{"formula": "gas-phase TS for protolytic formation of AlHCl₂ from AlH(CH₃)Cl and HCl with release of CH₄", "case": "singlet path", "xc": "ωB97X-D3(BJ)", "H-C distance (forming bond) [Å]": 1.65, "Mayer bond order of the developing hydrogen–carbon bond": 0.21}